compound; space group; case; functional; remark; result
formation of [MoOF2(OH)2]⁻ and 2 H2O from [MoOF(OH)3(H2O)]⁻ and HF in water; -; -; ωB97M-V/C-PCM//B3LYP-D4 with no outer waters; not checked against measurements, and ωB97M-V/SMD's mean absolute error on binding constants is 9.3 log units; log10 of the equilibrium constant at 25 °C 10.0
In-Zn-O in the amorphous phase (In:Zn at. ratio 1:2); -; "Zn atom (bonded to 4 O; 3.91 Å from the defect) at interstitial H (charge -1; as H on metal; nearest metals Zn at 1.9 Å, In at 1.9 Å, Zn at 1.9 Å, Zn at 3.2 Å and Zn at 3.2 Å)"; r2SCAN; "such values missed their lab check; a learned potential made the glass; usually not the lowest form at this charge; includes a lasting rearrangement of the glass"; "quadrupole coupling C_Q of ⁶⁷Zn 23.9 MHz; field-gradient asymmetry η 0.57"
diamond cubic elemental silicon; Fd-3m; complex of Mn at an interstitial site and a substitutional Au atom (Mn_i–Au_Si), charge -1, spin 5/2, about C3v symmetry, nucleus: Si with 4 Si at 2.32 to 2.36 Å, 4.82 Å from the atom with the most spin, mean of 3 alike; HSE06; "sensitive to the k-mesh; the isotropic part lacks core polarization"; "principal ²⁹Si hyperfine value (smallest in size) -8.49 MHz; principal ²⁹Si hyperfine value (middle in size) -8.58 MHz; principal ²⁹Si hyperfine value (largest in size) -11.5 MHz"
BAs; F-43m; under a constant hydrostatic pressure of 4 GPa, in tension along [100], other stresses relaxed, stress and strain counted from the hydrostatic state; r2SCAN; -; lowest phonon frequency (over a small supercell's wavevectors without the translations, negative if imaginary, at 27.5% tensile strain) 3.52 THz
reaction TiCpCl3* → TiCl3* + (Cp)* on Al-terminated Al3Ti(110) precovered with 5.0 C2H5 per nm²; -; 1.4 nm² surface supercell; r²SCAN+rVV10//rev-vdW-DF2; "the same calculation in rev-vdW-DF2 missed its lab check on clean surfaces' barriers; the program warned about an electronic state; the layer rearranges into a higher form than its reference, and a lower one may exist; a lower path, on which other bonds change too, may exist"; "activation barrier from the adsorbed reactant 3.81 eV; energy of the transition state relative to the gas-phase reactant 3.31 eV"
Ga-Zn-O in the amorphous phase (Ga:Zn at. ratio 1:1); -; O atom (bonded to 1 Ga and 2 Zn at 1.81 to 2.05 Å), pristine structure from quench run 3; r²SCAN with semicore states; "such values missed their lab check; a learned potential made the glass"; quadrupole coupling C_Q of ¹⁷O 3.62 MHz
elementary step CHNH* → HCN* + H* on the Al/Cu-terminated η2-CuAl(001) surface, with cell axes ordered b < c < a; -; -; harmonic transition-state theory on rev-vdW-DF2; this method missed its lab check on barriers; "log10 of the forward rate constant in s⁻¹ (200 °C) -2.8; log10 of the forward rate constant in s⁻¹ (300 °C) 0.0; log10 of the forward rate constant in s⁻¹ (400 °C) 2.0; log10 of the backward rate constant in s⁻¹ (300 °C, per site at unit coverages) 4.3"
corundum-type gallium sesquioxide; -; substitutional vanadium impurity at the Ga site; HSE06; -; "distance from the V atom to its nearest neighbour, O (charge +2) 1.73 Å; displacement of the V atom from the lattice site (charge +2) 0.00 Å; distance from the V atom to its nearest neighbour, O (charge +1) 1.76 Å; displacement of the V atom from the lattice site (charge +1) 0.06 Å; distance from the V atom to its nearest neighbour, O (charge 0) 1.96 Å; displacement of the V atom from the lattice site (charge 0) 0.04 Å"
MoCl4 adsorbed on Si-terminated Mo3Si(110) precovered with 7.4 Cl per nm²; -; 1.35 nm² surface supercell; rev-vdW-DF2; "this method missed its lab check on clean surfaces; the layer rearranges into a higher form than its reference, and a lower one may exist"; adsorption energy (negative if bound) -0.66 eV
short-circuited RhAl(001)/wz-Zn0.67Mg0.33O(0001)/RhAl(001) heterostructure with each electrode terminated by its Al plane; -; 8 cation planes thick, ordered alloy with zigzag chains of the rarer cation, CsCl-type RhAl strained to fit the film, single domain, at the interface that the polarization points away from; r²SCAN+rVV10; "not checked against measurements; the electrode is strained by up to 5.8%; an interface reacted"; "areal density of contacts from the film's Mg to the electrode's Al 6.1 per nm²; shortest length of contacts from the film's Mg to the electrode's Al 3.01 Å; mean length of contacts from the film's Mg to the electrode's Al 3.06 Å"
In-Ga-O in the amorphous phase (In:Ga at. ratio 3:1); -; In atom (bonded to 5 O at 2.06 to 2.32 Å), pristine structure from quench run 6; LAK on r²SCAN geometries; "such values missed their lab check, which had only other elements; a learned potential made the glass"; quadrupole coupling C_Q of ¹¹⁵In 132 MHz
Ta4N3; I4/mmm; diffusion of interstitial H, tunneling neglected, fastest direction, which lies in the (001) plane, at 1 bar H2, assuming a dilute solution and no compound formation; r²SCAN+rVV10 + harmonic transition-state theory on rescaled r²SCAN geometries and vibrations; not checked against measurements; "log10 of the permeability in atoms/(m s) (100 °C) -20.1; log10 of the permeability in atoms/(m s) (400 °C) -2.4; log10 of the permeability in atoms/(m s) (800 °C) 5.9"
amorphous In-Ga oxide (In:Ga = 1:5); -; "Ga atom (bonded to 5 O; 3.59 Å from the defect) at interstitial H (charge -1; as H on metal; nearest metals Ga at 1.6 Å, In at 2.3 Å, Ga at 3.0 Å, In at 3.1 Å and Ga at 3.2 Å)"; r2SCAN; "such values missed their lab check; a learned potential made the glass; usually not the lowest form at this charge"; "quadrupole coupling C_Q of ⁷¹Ga -12.9 MHz; field-gradient asymmetry η 0.60"
second transition state in the aqueous oxidation of the Ge-Si bond of Ge(SiH3)3-SiH3 (a cluster model of SiGe) by H2O2 with F⁻; -; "3 further explicit waters, etchant at 1 mol/L, its parts already together, multistep oxidation; at this point: Ge-O forms, Si-O forms, Ge-Si breaks and O-O breaks"; ωB97M-V/SMD//B3LYP-D4; -; "Ge-Si Wiberg bond order (bond to the leaving group) 0.17; intrinsic atomic orbital charge on the central Ge -0.49 e; intrinsic atomic orbital charge on the leaving Si 1.03 e; Ge-O Wiberg bond order (forming bond) 0.15"
amorphous indium gallium zinc oxide with an atomic ratio of In:Ga:Zn = 1:4:1; -; "In atom (bonded to 5 O; 2.82 Å from the defect) at interstitial H (charge -1; as a hydroxyl; nearest metals Ga at 2.4 Å, Zn at 2.5 Å, Ga at 2.8 Å, In at 2.8 Å and Zn at 3.0 Å)"; r2SCAN; "not checked against measurements; a learned potential made the glass; metals trap two of the electrons, and in HSE06 such forms are almost never as stable as charge +1; without the cell's charged background, about 0.2 eV higher per unit of positive charge; with the core hole its sign may differ"; "initial-state In 1s binding-energy shift (relative to its element's mean in the defect-free film) -0.21 eV; initial-state In 1s binding-energy shift (relative to the same atom without the defect) 0.23 eV"
surface dissociation step CHCCC* + * → CCCC* + H* on Al/Ru-terminated RuAl(110); -; -; optB88-vdW//rev-vdW-DF2; not checked against measurements; reaction energy (each species adsorbed separately) -0.04 eV
surface reaction Si2Cl6* → SiCl2SiCl3* + Cl* on CoSi (100), Co/Si-terminated, carrying 6.8 Cl per nm² beforehand; -; 1.17 nm² surface supercell; harmonic transition-state theory on r²SCAN+rVV10//rev-vdW-DF2; "the same calculation in rev-vdW-DF2 missed its lab check on clean surfaces' barriers; the slab's lower magnetic state isn't used; may be too fast, as any rise to the separated fragments isn't counted"; "log10 of the forward rate constant in s⁻¹ (200 °C) -15.0; log10 of the forward rate constant in s⁻¹ (300 °C) -10.5; log10 of the forward rate constant in s⁻¹ (400 °C) -7.3; log10 of the reaction probability per collision from the gas (300 °C, if the layer doesn't block it) -23.4"
Ga-Zn-O in the amorphous phase (Ga:Zn at. ratio 1:2); -; "O atom (bonded to 1 Ga and 3 Zn; 3.86 Å from the defect) at an O vacancy (charge +2; the missing O was bonded to 4 Zn; nearest metals Zn at 2.2 Å, Zn at 2.6 Å, Zn at 2.8 Å, Ga at 3.1 Å and Zn at 3.3 Å)"; HSE06 on r²SCAN geometries; "such values missed their lab check; a learned potential made the glass; includes a lasting rearrangement of the glass"; quadrupole coupling C_Q of ¹⁷O 2.38 MHz
Ga3AlP4; P-43m; K on Ga's site, an ordered alloy; HSE06; -; "distance from the K atom to its nearest neighbour, P (charge -2) 2.82 Å; displacement of the K atom from the lattice site (charge -2) 0.66 Å"
a shorted capacitor of polar (Pca21) Hf0.5Zr0.5O2 (001) between Ti-ended TiN(111) electrodes; -; 8 cation planes thick, ordered alloy, rock-salt TiN strained to fit the film, abrupt single-domain model, polarization counted from cubic fluorite, with Mo in place of the metal of the electrode's first plane at its top interface; RPBE on r²SCAN+rVV10 geometries; not checked against measurements; "difference between the polarities in the two interfaces' mean electron barrier (polarized up minus down) 0.54 eV; energy difference between the polarities (polarized up minus down) -1.23 J/m²"
clean Ir(111); -; W atom (bonded to 6 Cl, and to Ir of the surface) of intact adsorbed WCl6, surface coverage 0.98 nm⁻²; RPBE ΔSCF on r²SCAN+rVV10 geometries; "not checked against measurements; at best metastable, as a reacted form is lower; less sure for a transition metal in a compound"; core-level W 4f7/2 binding-energy shift (relative to W bonded to 6 Cl in gaseous WCl6, after adding the adsorbate-free surface's work function) -4.29 eV
gaseous GeCl2(NH2)2; -; name: diaminodichlorogermane; G0W0@ωB97X-D3(BJ)//ωB97X-D3(BJ); -; "binding energy of occupied level 7 (counted from the highest, with levels of like energy grouped) 14.4 eV; binding energy of occupied level 8 (counted from the highest, with levels of like energy grouped) 14.6 eV; binding energy of occupied level 9 (counted from the highest, with levels of like energy grouped) 17.3 eV; binding energy of occupied level 10 (counted from the highest, with levels of like energy grouped) 18.4 eV"
amorphous indium gallium zinc oxide with an atomic ratio of In:Ga:Zn = 4:1:1; -; O atom (neighbours Ga at 2.01 Å (which has 6 O), In at 2.14 Å (5 O), In at 2.19 Å (6 O)), defect-free, quenched sample 5, rearranged to a lower-energy structure, broadened by 1 eV, energy axis aligned to the experimental ZnO peak; LAK with a full core hole on r²SCAN geometries; "such values missed their lab check; a learned potential made the glass"; peak energy of the O K-edge absorption (5th of 5 peaks) 546.2 eV
bare cubic TaN(100), distorted; -; "C atom (bonded to 3 H and C; one of 6 alike) of intact adsorbed W(NtBu)2(NMe2)2, coverage 0.65 per nm²"; PBEsol ΔSCF on r²SCAN+rVV10 geometries; "not checked against measurements; the thin slab distorts; the surface is metastable, as it has a lower form; the slab is probably too thin, so it may be 0.4 eV off; at best metastable, as a reacted form is lower; a bond of the surface opens; the hole is probably overscreened in this small cell; a charge-transfer final state, so the main line may lie higher"; core-level C 1s binding-energy shift (relative to C bonded to 3 H and C in gaseous W(NtBu)2(NMe2)2, after adding the adsorbate-free surface's work function) -0.57 eV